Calculated properties

Task: estimate the GGA-PBEsol result for orthorhombic MnCo<sub>3</sub>PtNi<sub>3</sub> (Pmm2, No. 25).
Answer: near-Fermi-level density of states (DOS, window half-width ≈ 0.4 eV) 1.355 states/eV per atom, spin polarization near the Fermi level -24.08 % and maximum atom-resolved spin moment 2.813 Bohr magnetons

Task: estimate the r²SCAN+rVV10 result for MnPd4Cu3 (P4/mmm) (remark: not the ground state).
Answer: near-Fermi-level density of states (DOS, window half-width ≈ 0.4 eV) 0.364 states/eV per atom, spin polarization near the Fermi level 0.49 % and maximum atom-resolved spin moment 4.202 Bohr magnetons

Task: estimate the r²SCAN result for a neutral Y monovacancy in tetragonal Y<sub>2</sub>RhPd (P4/mmm, No. 123) (simulation box of 32 atoms).
Answer: near-Fermi-level density of states (DOS, window half-width ≈ 0.4 eV) 0.514 states/eV per atom

Task: estimate the GGA-PBEsol result for hexagonal MgAuIn (P-62m, No. 189).
Answer: near-Fermi-level density of states (DOS, window half-width ≈ 0.4 eV) 0.310 states/eV per atom

Q: What does HSE give for tetragonal TiV<sub>5</sub>Sb<sub>2</sub> (P-4m2, No. 115)?
A: The near-Fermi-level density of states (DOS, window half-width ≈ 0.4 eV) is 0.628 states/eV per atom.

Q: What does r²SCAN give for tetragonal NbMnPd<sub>14</sub> (P4/mmm, No. 123)?
A: The near-Fermi-level density of states (DOS, window half-width ≈ 0.4 eV) is 0.918 states/eV per atom, the spin polarization near the Fermi level is -5.56 % and the maximum atom-resolved spin moment is 4.098 Bohr magnetons.

Q: What does HSE give for the scandium rhodium copper boride Sc₂Rh₅CuB₂ (P4/mbm)?
A: The near-Fermi-level density of states (DOS, window half-width ≈ 0.4 eV) is 0.346 states/eV per atom.

Q: What does r²SCAN give for Se substituting for P in Sc8P3S4O (R-3m) (1 in 6)?
A: The near-Fermi-level density of states (DOS, window half-width ≈ 0.4 eV) is 0.421 states/eV per atom.

Task: estimate the r²SCAN+rVV10 result for a neutral Ru monovacancy (4-fold site) in tetragonal Nb<sub>3</sub>Ru<sub>5</sub>B<sub>2</sub> (P4/mbm, No. 127) (simulation box of 40 atoms).
Answer: near-Fermi-level density of states (DOS, window half-width ≈ 0.4 eV) 0.281 states/eV per atom

Q: What does vdW-DF2 give for tetragonal Ag<sub>2</sub>Cu<sub>3</sub> (P4<sub>2</sub>/m, No. 84)?
A: The near-Fermi-level density of states (DOS, window half-width ≈ 0.4 eV) is 0.271 states/eV per atom.

Task: estimate the LDA result for neutral N at an interstitial site in cubic Sr<sub>3</sub>Ta<sub>4</sub>O<sub>12</sub> (Im-3, No. 204) (simulation box of 38 atoms).
Answer: near-Fermi-level density of states (DOS, window half-width ≈ 0.4 eV) 0.090 states/eV per atom

Q: What does r²SCAN give for In substituting for Ga (4-fold site) in Y2Pt4Ga3Si (C222) (1 in 9)?
A: The near-Fermi-level density of states (DOS, window half-width ≈ 0.4 eV) is 0.401 states/eV per atom.